NiAs-type BaO (P63/mmc), +1% biaxial strain in the (0001) plane by PBE (remark: doubtful) -> static dielectric constant κ 34; vs experiment: unstrained BaO (Fm-3m): static permittivity = 32.8
Ge2BiGaTe5 (P3m1), P3m1 order with 30% unlike pairs by rev-vdW-DF2 -> mean density of states in a window of roughly ±0.4 eV centred on E_F 0.344 states/eV per atom, energy measured from that of the P3m1 ordering with an unlike-pair fraction of 20% 0.624 meV/atom